DFT results

[PBEsol on r2SCAN+rVV10 geometries] 8-formula-unit anatase TiO2 cell containing 2 Y_Ti and 2 Cl_O, lowest-energy configuration found, relaxed to zero stress, space group P-1, parent anatase axes with a ≤ b (remark: not checked against measurements; functionals give different forms of the anatase cell): ⟨Z*aa⟩ of Y = 4.47 e, ⟨Z*bb⟩ of Y = 4.00 e, Born effective charge along c averaged over all Y ions = 4.37 e, ⟨Z*aa⟩ of Ti = 5.80 e, ⟨Z*bb⟩ of Ti = 4.94 e, Born effective charge along c averaged over all Ti ions = 4.72 e